Within r²SCAN+rVV10, HCl-treated amorphous HfO2 (bare before treatment, 5.0 HCl/nm² adsorbed) (simulation cell with a 1.20 nm² cross-section parallel to the surface) (remark: a rebuilt layer, which a real surface needn't reach; one patch of a glass that a learned potential made) is found to have a mean net atomic charge (Bader) of added H with 1 O neighbors of 0.62 e and a ⟨d(H–O)⟩ for added H bonded to 1 O of 0.975 Å.

Within r²SCAN with semicore states, a Ga atom (bonded to 4 O at 1.79 to 1.89 Å) in low-density a-InGaZnO4 (ρ = 5.24 g/cm³) (defect-free quenched configuration #8) (remark: such values missed their lab check; a learned potential made the glass) is found to have a nuclear quadrupole coupling constant C_Q of ⁷¹Ga of 20.0 MHz.

Within rev-vdW-DF2, the band of the O-H stretch of hydrogen-bonded OH bonded to Si (the lower in wavenumber of 2 such; one mode per cell) at the reacting site after the step Hf-O-H* + SiCl4 → Hf-O-SiCl3* + HCl (earlier: HfCl4 binds at O-H and loses Cl as HCl, then H2O replaces the grafted group's Cl with OH, releasing HCl (three times)) on α-cristobalite SiO2(101) with 4.9 single silanols per nm² (1.6 nm² cell) (remark: such values missed their lab check in r2SCAN+rVV10; the product may have lower forms) is found to have a harmonic frequency ω of 3302 cm-1.

Within optB88-vdW//r²SCAN+rVV10, Mo(CO)6 adsorbed on a full inhibitor layer of pyrrole (bound by pyrrole → C4H4N* + ½ H2; 4.6 per nm²) on bare Mo(110) slab (cell footprint 1.54 nm²) (remark: not checked against measurements) is found to have an adsorption energy of the intact molecule, negative when bound of -0.70 eV.

the reaction NH3* → NH2* + H* on Ru(0001) precovered with 1.3 dmpd per nm² (1.59 nm² cell, dmpd: 2,4-dimethylpentadienyl) was studied in harmonic transition-state theory on RPBE//rev-vdW-DF2 (remark: any barrier to entering the layer is left out), where its common logarithm of the reaction probability per surface collision from the gas phase at 300 °C, layer blocking not included equals -9.1.

Pd on Si's site in β-Si3N4 (P63/m) (net spin 2 μB at charge -2 and 1 μB at charge -3) was studied in DD-r²SCAN (remark: such values missed their lab check), where its energy released on relaxing charge state -2 from the equilibrium geometry of charge state -3 to its own equals 1.24 eV, its electron–phonon coupling strength (Huang–Rhys factor) in charge state -2, from the geometry of charge state -3 equals 48, its ħω_eff, charge state q = -2, along the -2/-3 configuration coordinate equals 23 meV, its energy released on relaxing charge state -3 from the equilibrium geometry of charge state -2 to its own equals 0.76 eV, its electron–phonon coupling strength (Huang–Rhys factor) in charge state -3, from the geometry of charge state -2 equals 29 and its ħω_eff, charge state q = -3, along the -2/-3 configuration coordinate equals 20 meV.

Within optB88-vdW//r²SCAN+rVV10, the reaction [C2H3O2]* + Mo(cht)(CO)3 → [C2H3O2]Mo(cht)(CO)2* + CO (Mo(cht)(CO)3 = tricarbonyl(cycloheptatriene)molybdenum) at a full inhibitor layer of acetic acid (bound by AcOH + OH* → C2H3O2* + H2O; 5.4 per nm²), less one molecule per cell, on a-Al2O3 (7.2 OH/nm²) (cell footprint 1.11 nm²) (remark: not checked against measurements; one patch of a glass that a learned potential made; the reference layer relaxed to a lower form; the slab has a lower form) is found to have an E(adsorbed products) − E(separated reactants) of 0.15 eV and a ΔE_r for non-interacting reactants going to non-interacting products of 0.52 eV.

The reaction Ru(tmm)(CO)3 → Ru(tmm)(CO)2* + CO* (Ru(tmm)(CO)3 = tricarbonyl(trimethylenemethane)ruthenium) at a full inhibitor layer of hexafluoroacetylacetone (enol) (bound by Hhfac → C5HO2F6* + ½ H2; 2.7 per nm²) on bare Cu(111) slab (cell footprint 1.48 nm²) was studied in r²SCAN+rVV10 (remark: not checked against measurements; a higher saddle may lie on the way; from a constrained structure, not a true saddle; the inhibitors move aside, over an unknown barrier), where its transition-state energy referenced to the reactants at infinite separation equals 1.54 eV, its E_a from the adsorbed state equals 2.01 eV and its increase in TS energy caused by the inhibitor, relative to the uninhibited surface, each at its best site equals 2.30 eV.